Computed values

According to PET-MAD-S 1.6 (machine-learned potential), Sc3As2S (P-3m1) (remark: without LO-TO splitting) has a highest optical phonon frequency at Γ of 285 cm⁻¹.
According to EAM (force field), orthorhombic CoNi4Al3 (Cmmm, #65) (remark: doubtful: it relaxed to a cell whose proportions differ from the given one's by over 8%) has an isotropic shear modulus μ (Hill approximation) of 68.93 GPa, an E_VRH of 184.1 GPa, a highest phonon frequency at q = 0 for the cell used in the calculation of 397.9 cm⁻¹, an enthalpy of mixing ΔH_mix from the Cmmm end members Co5Al3 and Ni5Al3 of -20.58 meV atom⁻¹, a Voigt-Reuss-Hill Poisson ratio ν_VRH of 0.335 and an aggregate compressional wave velocity VP of 6.441 km s⁻¹.
According to HSE06, a film, in (100) orientation, of Na3H2I (ca. 9 Å thick, in the ordered crystal's own setting, outermost Na sites occupied by Ag) has an E_vac − E_VBM of 5.93 eV.
According to PBEsol, a cobalt dopant on a platinum site (site 3 of 5) in tetragonal RuPt12Pd3 (P4/mmm, #123) (substitution level 1/24) has a density of states N(E) averaged over approximately EF ± 0.4 eV of 1.451 states/eV per atom, a spin polarisation near the Fermi level of -4.88 % and a maximum local spin moment of 2.106 Bohr magnetons.
At the HSE03 level, a cadmium dopant on a gallium site (site 1 of 2) in tetragonal MgScGa6 (P4/mmm, #123) (substitution level 1/24) shows a density of states N(E) averaged over approximately EF ± 0.4 eV of 0.358 states/eV per atom.
At the SOGGA level, Ir substituting for Al in NiAs-type AlP (P63/mmc) (1 in 24) shows a density of states N(E) averaged over approximately EF ± 0.4 eV of 0.176 states/eV per atom.
At the r2SCAN+SOC level, orthorhombic CsBi2F7(100) surface (Cmmm, #65) (10.9 Å thick film) (remark: doubtful: it includes the strain energy of another functional's geometry) shows a surface formation energy of 0.28 J/m^2.
According to r²SCAN, a copper dopant on a mercury site in monoclinic Cd3HgS3Se (Cm, #8) (substitution level 1/4) (remark: doubtful: the moment doesn't fit the electron count, so bands are partly filled on this k-mesh) has a net spin magnetic moment per cell of 0.850 Bohr magnetons and a maximum local spin moment of 0.317 Bohr magnetons.
According to HSEsol, a lead dopant on a barium site in cubic double perovskite Ba2ZnReO6 (substitution level 1/8) has a calculated largest energy gap near the Fermi level of 1.764 eV, a calculated HOMO-LUMO energy gap ΔEHL of 0.670 eV, a net spin magnetic moment per cell of 4 Bohr magnetons and a maximum local spin moment of 0.771 Bohr magnetons.
At the PBEsol level, neutral neon at an interstitial site in rhombohedral BaAu6Si8 (R-3, #148) (30 atoms per supercell, pure elements as reference) shows a ΔEf of 2.94 eV.
According to HSE03, a film, in (100) orientation, of W2Pt4Ni3 (ca. 8 Å thick, in the ordered crystal's own setting, outermost Ni sites occupied by Co) (remark: doubtful: the result may owe much to the strain of another method's geometry) has a work function of 4.28 eV.
At the HSE06 level, the neutral silver vacancy (site 1 of 2) in orthorhombic AuAg4Al (Cmmm, #65) (36-atom supercell) shows a density of states N(E) averaged over approximately EF ± 0.4 eV of 0.262 states/eV per atom.
According to AM05, orthorhombic CoNi(100) surface (Pnma, #62) (8.5 Å thick film) (remark: doubtful: it includes the strain energy of another functional's geometry) has a surface formation energy of 2.87 J/m^2.
At the r²SCAN level, an arsenic dopant on a tellurium site (next to 1 Cd and 3 Hg) in rhombohedral Cd3Hg2SeTe4 (R3m, #160) (substitution level 1/16) (remark: doubtful: the moment doesn't fit the electron count, so bands are partly filled on this k-mesh) shows a net spin magnetic moment per cell of 0.555 Bohr magnetons and a maximum local spin moment of 0.056 Bohr magnetons.
According to r2SCAN+rVV10, cubic Ti3Ga2N(001) surface (P4132, #213) (10.2 Å thick film) (remark: doubtful: it includes the strain energy of another functional's geometry) has a surface formation energy of 2.43 J/m^2.
At the HSE06 level, the (100) surface of VCr8 (I4/mmm) (17.0 Å film) (remark: doubtful: a missing or small moment may come from starting with too little spin, or none) shows a density of states N(E) averaged over approximately EF ± 0.2 eV of 0.497 states/eV per atom.
At the PBEsol level, trigonal V3CrAl2C2 (P3m1, #156) shows a ΔEf of -0.49 eV atom⁻¹.
At the rev-vdW-DF2 level, a neutral As-on-P antisite in InAlPAs (P-4m2) (32-atom cell) shows a calculated largest energy gap near the Fermi level of 0.870 eV and a calculated HOMO-LUMO energy gap ΔEHL of 0.870 eV.
According to vdW-DF3-opt2, the neutral gold vacancy (next to 9 Au and 1 Cu) in triclinic SrAu11Cu (P-1, #2) (26 atoms per supercell, pure elements as reference) (remark: doubtful: it includes the strain energy of another functional's geometry) has a ΔEf of 0.85 eV.
According to TM, Pd substituting for Ni in Ir3Ni (P4/mmm) (1 in 8) (remark: doubtful: it includes the strain energy of another functional's geometry) has an energy of substitution of 0.56 eV.
According to r²SCAN, TaNi5 (C2/m) has a shortest interatomic contact of 2.479 Å.
At the HSE06@PBE level, the neutral oxygen vacancy (site 3 of 4) in monoclinic CSiO4 (P21, #4) (24-atom supercell) shows a calculated largest energy gap near the Fermi level of 7.156 eV and a calculated HOMO-LUMO energy gap ΔEHL of 7.156 eV.
At the sX-LDA level, the neutral silicon vacancy (next to 3 Au) in hexagonal Y2AuCuSi2 (P-6m2, #187) (24-atom supercell) shows a density of states N(E) averaged over approximately EF ± 0.4 eV of 0.438 states/eV per atom.
According to PET-OMat-S (machine-learned potential), IrAuSn4 (P4/mmm) has a ΔEf of -0.22 eV atom⁻¹.